Formula	Symmetry	Method	Result
Rb2RuCl2F4	C2/m	r2SCAN+rVV10	quadrupole coupling size (Ru) 219 MHz; highest NQR line (Ru) 65.5 MHz; field gradient Vzz (Cl) 16.6 ×10²¹ V/m²; field gradient's asymmetry (Cl) 0.29; quadrupole coupling size (Cl) 32.8 MHz; highest NQR line (Cl) 16.6 MHz
Ba2In6Sn3	P-62m	r2SCAN	calculated band gap with spin-orbit coupling 0.00 eV
NbNiRuCu	Pmmm	r2SCAN	shear modulus 102 GPa; Young's modulus 266 GPa; Poisson ratio 0.31; density 9.94 g/cm³; hydrostatic bulk modulus 229 GPa; universal anisotropy index 0.73
CuTa2S6	C2/m	r2SCAN+rVV10	mean Bader basin volume (Cu) 12.6 Å³; mean Bader basin volume (Ta) 11.8 Å³; mean Bader basin volume (S) 23.1 Å³
VFe4	P4_2/m	r2SCAN	mean Bader charge (V) 0.85 e; mean Bader charge (Fe) -0.21 e
BaVO2(SeO3)F	Pbca	r2SCAN	gap slope with pressure -1.8 meV/GPa; calculated gap slope with log volume 0.08 eV; calculated least direct gap slope with log volume 0.08 eV; hydrostatic bulk modulus 43.3 GPa
Sc2MgGaC	P4/mmm	r2SCAN	volume 17.3 Å³/atom
C14H9CuN6S	P-1	r2SCAN+rVV10	elastic constant (C11) 32.5 GPa; elastic constant (C12) 14.1 GPa; elastic constant (C13) 13.2 GPa; elastic constant (C22) 54.3 GPa; elastic constant (C23) 17.6 GPa; elastic constant (C33) 19.0 GPa